DFT results

HN(CH3)2 on Al-terminated NiAl(100); detailed balance with unit sticking on rev-vdW-DF2 (remark: this method missed its lab check on binding energies); log10 k_des (s⁻¹) at 200 °C: 3.0; log10 k_des (s⁻¹) at 300 °C: 5.4; log10 k_des (s⁻¹) at 400 °C: 7.1
adsorbed atomic I on Al-terminated Ni2Al3(10-11); detailed balance with unit sticking on optB88-vdW//rev-vdW-DF2 (remark: the same calculation in rev-vdW-DF2 missed its lab check on binding energies); log10 k_des (s⁻¹) at 200 °C: -21.6; log10 k_des (s⁻¹) at 300 °C: -15.4; log10 k_des (s⁻¹) at 400 °C: -11.1
CH3N(CH3)CH2C(CH3)O on Al/Cu-terminated θ-CuAl2(101); detailed balance with unit sticking on rev-vdW-DF2 (remark: this method missed its lab check on binding energies); log10 k_des (s⁻¹) at 200 °C: -1.0; log10 k_des (s⁻¹) at 300 °C: 2.7; log10 k_des (s⁻¹) at 400 °C: 5.2
CO on η2-CuAl(001) with mixed Al/Cu termination (cell axes ordered b < c < a); detailed balance with unit sticking on RPBE//rev-vdW-DF2 (remark: the same calculation in rev-vdW-DF2 missed its lab check on binding energies); log10 k_des (s⁻¹) at 200 °C: 11.0; log10 k_des (s⁻¹) at 300 °C: 11.7; log10 k_des (s⁻¹) at 400 °C: 12.1
AlH2Cp adsorbed on Al/Ru-terminated RuAl(110); detailed balance with unit sticking on r2SCAN+rVV10//rev-vdW-DF2 (remark: the same calculation in rev-vdW-DF2 missed its lab check on binding energies; an adsorbate's ring lies on the surface, and has nearly left its metal; the slab's lower magnetic state isn't used); log10 k_des (s⁻¹) at 200 °C: -31.9; log10 k_des (s⁻¹) at 300 °C: -23.1; log10 k_des (s⁻¹) at 400 °C: -16.9
AlBr adsorbed on Al-terminated D023-ZrAl3(110); detailed balance with unit sticking on rev-vdW-DF2 (remark: this method missed its lab check on binding energies; some starts fell apart, so it may be short-lived); log10 k_des (s⁻¹) at 200 °C: -3.8; log10 k_des (s⁻¹) at 300 °C: -0.4; log10 k_des (s⁻¹) at 400 °C: 1.9
CpH* on Ir(100); detailed balance with unit sticking on RPBE//rev-vdW-DF2 (remark: the same calculation in rev-vdW-DF2 missed its lab check on binding energies); log10 k_des (s⁻¹) at 200 °C: 2.1; log10 k_des (s⁻¹) at 300 °C: 5.0; log10 k_des (s⁻¹) at 400 °C: 7.0